First-principles data

Within PET-OMat-S (machine-learned potential), OsBa2N2 (#139) is found to have a lowest optical phonon at the zone centre (negative if imaginary) of 74.81 cm⁻¹.

Within DFT-PBEsol, silver tetrathiophosphate (Ag3PS4) (#215) is found to have a lowest optical phonon at the zone centre (negative if imaginary) of 11.77 cm⁻¹.

Within MACE-MPA-0 (machine-learned potential), Ir6Hf3TiY2 (#71) is found to have a lowest optical phonon at the zone centre (negative if imaginary) of 41.84 cm⁻¹.

GeSi4C5 (#8) was studied in GFN1-xTB (tight binding), where its lowest optical phonon at the zone centre (negative if imaginary) equals 184.4 cm⁻¹.

Pd6MnZr (#123) was studied in MACE-MPA-0 (machine-learned potential), where its lowest optical phonon at the zone centre (negative if imaginary) equals 80.97 cm⁻¹.

GaPdRhNi (#216) was studied in PET-OMat-S (machine-learned potential), where its lowest optical phonon at the zone centre (negative if imaginary) equals 147.0 cm⁻¹.

Co6WTi (#225) was studied in PET-OMat-S (machine-learned potential), where its lowest optical phonon at the zone centre (negative if imaginary) equals 100.5 cm⁻¹.

Pt9Fe7 (#139) was studied in EAM (force field) (remark: not the ground state; doubtful: it relaxed to a cell whose proportions differ from the given one's by over 8%), where its lowest optical phonon at the zone centre (negative if imaginary) equals 56.74 cm⁻¹.